Formula & Symmetry & Functional & Optical absorption edge at 1 μm⁻¹ (direct transitions only) [eV] & Computed absorption onset energy minus bandgap [eV] & Optical absorption edge at 10 μm⁻¹ (direct transitions only) [eV] & Direct absorption coefficient at 589 nm [per μm] & Maximum theoretical PV efficiency for a 0.5-micrometer-thick absorber (direct absorption only) [%] \\
\hline
TcLaLi$_{2}$N$_{4}$ & Pmn2$_{1}$, no. 31 & r2SCAN shifted to the HSE06 gap & 2.95 & 0.10 & 3.07 & 0.00 & 5.1 \\